{"formula": "hydroxylated α-cristobalite SiO2(101) (single silanols, 4.9 OH/nm²)", "case": "reaction O-SiH2(NHtBu)* + N2O → O-SiH(NHtBu)(OH)* + N2 (oxidant's insertion; following O-H* + SiH2(NHtBu)2 → O-SiH2(NHtBu)* + tBuNH2; the grafted Si is bonded to one O of the surface), lateral cell size 1.63 nm²", "xc": "transition-state theory on r2SCAN+rVV10", "remark": "not checked against measurements; a lower path may exist", "log10 of the rate of crossing the barrier in s⁻¹ (from the gas at 1 Torr, per free site, 100 °C)": -20.2, "log10 of the rate of crossing the barrier in s⁻¹ (from the gas at 1 Torr, per free site, 200 °C)": -15.2, "log10 of the rate of crossing the barrier in s⁻¹ (from the gas at 1 Torr, per free site, 300 °C)": -11.9, "log10 of the rate of crossing the barrier in s⁻¹ (from the gas at 1 Torr, per free site, 400 °C)": -9.6, "log10 of the rate constant of crossing the barrier in s⁻¹ (from the adsorbed state, 100 °C)": -13.9, "log10 of the rate constant of crossing the barrier in s⁻¹ (from the adsorbed state, 200 °C)": -8.1}
{"formula": "Ge(100)-(2×1):I with one I per dimer atom", "case": "etch step (*Ge)2(*GeI)GeI + H2O(g) → (*Ge)2(*GeI)Ge(OH) + HI(g) (H2O replacing I), 1.28 nm² slab model", "xc": "transition-state theory on HSE06-D3(BJ)//r2SCAN+rVV10 with a ωB97M-V cluster correction", "remark": "r2SCAN+rVV10 missed its lab check on barriers", "log10 of the rate of crossing the barrier in s⁻¹ (from the gas at 1 Torr, per free site, 25 °C)": -14.8, "log10 of the rate of crossing the barrier in s⁻¹ (from the gas at 1 Torr, per free site, 250 °C)": -7.8, "log10 of the rate of crossing the barrier in s⁻¹ (from the gas at 1 Torr, per free site, 600 °C)": -4.0, "log10 of the rate constant of crossing the barrier in s⁻¹ (from the adsorbed state, 25 °C)": -9.0, "log10 of the rate constant of crossing the barrier in s⁻¹ (from the adsorbed state, 250 °C)": -0.1, "log10 of the rate constant of crossing the barrier in s⁻¹ (from the adsorbed state, 600 °C)": 4.6}